At the r2SCAN+rVV10 with HSE06 band edges level, Al on Mo's site in 2H-MoSe2 (space group P63/mmc) (remark: the carriers may be the host's own; this method missed its lab check) shows an E(0/1−) - E<sub>VBM</sub> of 0.50 eV, an E<sub>CBM</sub> - E(0/1−) of 0.89 eV, an E(1−/2−) - E<sub>VBM</sub> of 0.96 eV and an E<sub>CBM</sub> - E(1−/2−) of 0.43 eV.
At the HSE06 on r2SCAN+rVV10 geometries level, C-doped orthorhombic Pbcn HfO<sub>2</sub> with 3.12% of cation sites doped (fully relaxed Hf<sub>31</sub>CO<sub>64</sub> supercell, one special quasi-random structure) (remark: not checked against measurements) shows a calculated E<sub>g</sub> (counting any defect levels) of 6.01 eV.
At the PBEsol on r2SCAN geometries level, a primary C recoil in cubic SiC (carborundum) (space group #216) (struck atom bonded to 4 Si, 39.1 eV transferred, single event, 184 atoms per cell, 0 K, initial momentum along [0.32 -0.48 1], 26° off the direction to a bonded atom, Si lying 1.7 Å downrange at a lateral offset of 0.8 Å) (remark: not checked against measurements) shows a stored energy E<sub>stored</sub> of the displacement damage after structural relaxation of 10.51 eV.
According to DD-PBE0 on HSE06 geometries, substitutional Ag on the Si site in α-quartz silicon dioxide (charge -2, spin 1/2, about C2 symmetry, nucleus: Si with 4 O at 1.59 to 1.62 Å, 6.23 Å from the atom with the most spin, mean of 2 alike) has a site spin magnetisation (Voronoi-cell integration) of 0.000 electrons.
According to r2SCAN+rVV10, Ce-doped monoclinic HfO<sub>2</sub> (P21/c) with 12.5% of cation sites substituted (epitaxially strained to the (001) plane of the polar phase at +2% biaxial strain, in its own lowest-energy orientation, single Hf<sub>28</sub>Ce<sub>4</sub>O<sub>64</sub> SQS) has an ECN of Ce of 6.6, an average first-shell bond length of Ce of 2.251 Å, an ECN of Hf of 6.7, an average first-shell bond length of Hf of 2.130 Å, an ECN of O of 3.4 and an average first-shell bond length of O of 2.143 Å.
At the HSE06 on r2SCAN geometries level, an In atom (neighbours O at 2.04, 2.11, 2.13, 2.15 and 2.18 Å; nearest metal Zn at 2.91 Å; 3.06 Å from the defect) at interstitial H (charge 0; as H on metal; nearest metals Zn at 1.7 Å, Zn at 1.7 Å, Ga at 2.8 Å, In at 3.1 Å and In at 3.2 Å) in a-InGaZnO<sub>4</sub> model prepared by cooling at 3 K/ps (remark: a learned potential made the glass; the structure isn't a minimum in HSE06; this method's Ga and In couplings were 30 to 70% too small in two measured radicals; the isotropic part lacks core polarization; this form is never the stable one in HSE06) shows an A<sub>iso</sub>(¹¹⁵In) of -43.6 MHz, a principal hyperfine parameter A<sub>ii</sub> of ¹¹⁵In (smallest in magnitude) of -42.6 MHz, a principal hyperfine parameter A<sub>ii</sub> of ¹¹⁵In (second largest in magnitude) of -43.1 MHz and an A<sub>max</sub>(¹¹⁵In) (hyperfine principal value of largest magnitude) of -45.1 MHz.
According to DFT (PBEsol), polar orthorhombic (Pca21) HfO<sub>2</sub> with La on 6.25% of the cation sites and Nb on 6.25% of the cation sites (fully relaxed Hf<sub>28</sub>La<sub>2</sub>Nb<sub>2</sub>O<sub>64</sub> supercell, one special quasi-random structure) (remark: not checked against measurements) has a calculated E<sub>g</sub> (counting any defect levels) of 3.07 eV.
According to transition-state theory on optB88-vdW//r2SCAN+rVV10, the reaction O-H* + HfCpCl3 → O-HfCl3* + CpH (HfCpCl3 = trichloro(cyclopentadienyl)hafnium) on amorphous WO<sub>3</sub> with 4.1 OH/nm² (model of the native oxide on W) (in-plane cell area 1.46 nm², pressure of the gas 10 Pa) (remark: r2SCAN+rVV10 missed its lab check on sticking probabilities; one patch of a glass that a learned potential made; with estimated vibrations) has a log10 of the site-normalized net reaction rate in s⁻¹ at 150 °C, with competing channels neglected of 2.3, a log10 of the site-normalized net reaction rate in s⁻¹ at 250 °C, with competing channels neglected of 1.7, a log10 of the site-normalized net reaction rate in s⁻¹ at 350 °C, with competing channels neglected of 1.0 and a log10 of the site-normalized net reaction rate in s⁻¹ at 450 °C, with competing channels neglected of 0.6.
According to transition-state theory on ωB97M-V//r2SCAN+rVV10, Mo(CO)6 adsorbed on monoclinic ZrO<sub>2</sub>(-111), hydroxylated (4.5 bridging OH per nm²) (in-plane cell area 1.33 nm², pressure of the gas 10 Pa) (remark: not checked against measurements) has a common logarithm of the fraction of sites occupied by the intact molecule at equilibrium at 250 °C, disregarding reactions of -6.7.
At the LC-ωPBE-D3(BJ)/SMD//B3LYP-D4 level, the aqueous cleavage of the As-O bond of As(OH)2-OAs(OH)2 (a cluster model of the native oxide of a III-V compound of As) by HF (with 3 extra explicit solvent waters and 1 molar etchant, a second alternative (associative) to the lowest-lying pathway found) (remark: this method missed its lab check) shows a Δ‡G at 25 °C (greatest increase from the reactants or any preceding local minimum) of 83.2 kJ/mol.
At the r2SCAN with semicore states level, an O atom (bonded to 2 In, 1 Ga and 1 Zn at 1.90 to 2.15 Å) in amorphous mixed oxide of indium, gallium and zinc in the atomic proportions 3:1:2 (defect-free quenched configuration #3) (remark: such values missed their lab check; a learned potential made the glass) shows an electric quadrupole coupling constant C_Q of the O-17 nucleus of 1.35 MHz.
At the HSE06 hybrid DFT level, substitutional C on the Cu site in cubic Cu<sub>2</sub>O (dicopper oxide) (space group #224) shows a d<sub>min</sub>(C–O), q = +1 of 1.17 Å and an off-center displacement of C (charge state +1) of 1.77 Å.